First-principles data

Mg₃Ga₂Se₆ (magnesium gallium selenide) in R3, (112̄0) surface by DFT-r2SCAN => surface energy 0.42 J/m²
sodium (110)/Ta₂Se₃ (101̄) interface by r2SCAN+rVV10 => work of separation 0.841 J/m², shortest distance across 2.83 Å, contact potential -1.67 eV
orthorhombic strontium zirconate (010)/monoclinic gallium oxide (100) interface by r2SCAN+rVV10 => work of separation 1.96 J/m², shortest distance across 1.99 Å, interface dipole -1.45 eV
tantalum (110)/t-ZrO₂ (101) interface, fit 2 by r2SCAN+rVV10 (remark: this method failed a lab check: work of separation) => work of separation 2.42 J/m²
Ta3In in Pm-3n, partner: MgO(001) by r2SCAN+rVV10 => work of adhesion to MgO(001) by r2SCAN+rVV10 1.04 J/m², wetting ratio with MgO(001) by r2SCAN+rVV10 0.23, energy of the interface with MgO(001) by r2SCAN+rVV10 2.53 J/m²
titanium nitride (100)/potassium tetrachloropalladate(II) (001) interface by r2SCAN+rVV10 => shortest distance across 2.32 Å, interface dipole -0.0773 eV
scandium monogermanide (001) on top of tellurium (101̄0), fit 2 by r2SCAN+rVV10 with HSE06 band edges (remark: this method failed a lab check: a barrier's change between two metals on one substrate) => electron barrier 0.437 eV, hole barrier -0.0252 eV
Ti2SbP in P63/mmc by DFT-r2SCAN => strain at the best match to 4H-SiC(0001) that keeps its symmetry 2.4 %, smallest cell that fits 4H-SiC(0001) within 2% 107 Å², strain at the best simple match to 4H-SiC(0001) that keeps its symmetry 15.4 %, strain at the best simple match to 4H-SiC(0001) 15.4 %
lead hafnate/calcium hafnate heterojunction on CaHfO₃(001) by a dielectric-dependent hybrid + SOC (remark: this method failed a lab check: barrier for electrons) => electron barrier from the first layer into the second 2.56 eV
monolayer WSe2 on Ru(0001) by r2SCAN+rVV10 with HSE06 band edges (remark: this method failed a lab check: a barrier's change between two contacts, against spectra) => electron barrier 0.830 eV, hole barrier 0.920 eV
t-ZrO₂ (100)/CuBS₂ (101) interface, fit 2 by r2SCAN+rVV10 => work of separation 0.993 J/m², shortest distance across 1.86 Å, interface dipole -1.22 eV
bilayer with bismuth oxychloride on top of bismuth oxyiodide by r2SCAN+rVV10 with HSE06 band edges (remark: this method failed a lab check: barrier for holes) => hole barrier from the lower sheet into the upper 1.37 eV
copper (110)/Cu₃AsS₄ (010) interface by r2SCAN+rVV10 (remark: this method failed a lab check: work of separation) => work of separation 1.99 J/m²
Ti₃Mg/a-ZrO₂ interface by DFT-r2SCAN (remark: a learned potential made the glass) => work function of the parted electrode 3.55 eV, unrelaxed work of separation 3.71 J/m²
gold (111)/cadmium bromide (0001) [4H polytype] interface by r2SCAN+rVV10 => shortest distance across 3.21 Å, interface dipole 0.587 eV
AuAs₂ (gold arsenide) in C2/c, partner: MgO(001), face: (1 0 0) by r2SCAN+rVV10 => work of adhesion to MgO(001) by r2SCAN+rVV10 0.48 J/m², wetting ratio with MgO(001) by r2SCAN+rVV10 0.41, energy of the interface with MgO(001) by r2SCAN+rVV10 1.37 J/m²